When the etch step (*Ge)(*Si)(*SiH)SiH + HCl(g) → (*Ge)(*Si)SiHCl + *SiH2 (HCl breaking the Si-Si dimer bond; Ge in place of one of the site's Si neighbours) on H-terminated Si(100)-(2×1), one H per dimer atom (1.18 nm² cell) is calculated with r²SCAN+rVV10, the new silicon–chlorine bond length in the product is 2.07 Å and the new silicon–hydrogen bond length in the product is 1.48 Å.